Calculated properties

HSE06 hybrid DFT run on Sn9La2Mg (space group P4/mmm), Ga substitutional on Sn (site 3 of 4), 1/18 substitution finished: density of states within about 0.4 eV of the Fermi level = 0.425 states/eV per atom
r2SCAN meta-GGA run on L12 Cu3Pd (space group Pm-3m), Co substitutional on Pd, 1/8 substitution (remark: doubtful) finished: net spin moment of the cell = 1.956 μB
r2SCAN meta-GGA run on Au3Sr(10-10) (space group R-3m), film 12.1 angstroms in thickness finished: density of states within about 0.2 eV of the Fermi level = 0.258 states/eV per atom
r2SCAN meta-GGA run on La3ZnN (space group R-3c), F substituting for N, 1 in 6 finished: density of states within about 0.4 eV of the Fermi level = 0.644 states/eV per atom
HSE06 hybrid DFT run on Ca2AgAl7 (space group P4mm), Li substituting for Ag, 1 in 4 finished: density of states within about 0.4 eV of the Fermi level = 0.202 states/eV per atom
HSE06 hybrid DFT run on KAs4O6Br (space group P6/mmm) finished: calculated widest gap near the Fermi level = 4.220 eV, calculated gap between filled and empty levels = 4.220 eV
r2SCAN meta-GGA run on RuTaP (space group Pnma), neutral Ru antisite on the Ta site, 24-atom simulation cell finished: mean outward shift of the defect site's first shell of neighbours = -0.016 Å, largest shift of a host atom = 0.092 Å
r2SCAN meta-GGA run on GeO, S substituting for O in a sheet, 1 in 16 (remark: doubtful) finished: ionization energy = 5.83 eV
HSE06 hybrid DFT run on Al2Pd3Hf (space group P-3m1), Au substitutional on Pd (next to 7 Al, 1 Hf and 6 Pd), 1/18 substitution (remark: doubtful: it includes the strain energy of another functional's geometry) finished: substitution energy = 1.19 eV
r2SCAN meta-GGA run on AlInPSb(0 1 0) (space group Cc), film 8.5 angstroms in thickness finished: electron affinity = 3.87 eV
PBE0 run on BaSrNiH4 (space group Cmcm) (remark: doubtful: it includes the strain energy of another functional's geometry) finished: energy of mixing from Sr2NiH4 and Ba2NiH4 in the I4/mmm structure = 7.020 meV/atom
r2SCAN meta-GGA run on W4NbS5Se5, 2D sheet (remark: doubtful) finished: work function = 5.68 eV